Calculated properties

the study of adsorption in HSE06+D4 (starting from r2SCAN's structures) predicts that the (0001) hexagonal C2 Hf4 In3 surface [P-6m2] has an adsorption energy ΔE_H calculated with HSE06+D4 of 0.31 eV.
the study of adsorption in HSE06+D4 (starting from r2SCAN's structures) gives the (01-12) surface of Sc3Hf5N8 [R-3m] (remark: on one of two sides that nearly tie) an adsorption energy ΔE_H calculated with HSE06+D4 of -0.63 eV.
the study of adsorption in HSE06+D4 (starting from r2SCAN+rVV10's structures) gives the (100) surface of CoRh2S4 [C2/m] an adsorption energy ΔE_H calculated with HSE06+D4 of -1.07 eV, an adsorption energy ΔE_S calculated with HSE06+D4 of -1.08 eV and an E_ads(H) − E_ads(S) (HSE06+D4) of 0.01 eV.
the study of adsorption in HSE06+D4 (starting from r2SCAN's structures) gives the (0001) surface of TmPt9Sb2 [P-3m1] an adsorption energy ΔE_H calculated with HSE06+D4 of -0.75 eV, an adsorption energy ΔE_S calculated with HSE06+D4 of -1.48 eV and an E_ads(H) − E_ads(S) (HSE06+D4) of 0.74 eV.
the study of adsorption in HSE06+D4 (starting from r2SCAN's structures) predicts that the (001) tetragonal Pd4 Rh4 Te1 Zn6 surface [P4mm] has an adsorption energy ΔE_H calculated with HSE06+D4 of -0.39 eV.
the study of adsorption in HSE06+D4 (starting from r2SCAN's structures) gives the (01-12) trigonal Cu1 Ge1 H1 Pr1 surface [P-3m1] an adsorption energy ΔE_H calculated with HSE06+D4 of -0.51 eV, an adsorption energy ΔE_S calculated with HSE06+D4 of -1.93 eV and an E_ads(H) − E_ads(S) (HSE06+D4) of 1.42 eV.
the study of adsorption in HSE06+D4 (starting from r2SCAN's structures) predicts that the (031) surface of CoNi2Si6 [Immm] has an adsorption energy ΔE_H calculated with HSE06+D4 of -0.21 eV, an adsorption energy ΔE_S calculated with HSE06+D4 of -1.10 eV and an E_ads(H) − E_ads(S) (HSE06+D4) of 0.89 eV.
the study of adsorption in HSE06+D4 (starting from r2SCAN+rVV10's structures) gives the (011) orthorhombic K2 Rb1 S1 Se3 V1 surface [Pnma] (slab: large) an adsorption energy ΔE_H calculated with HSE06+D4 of 0.11 eV.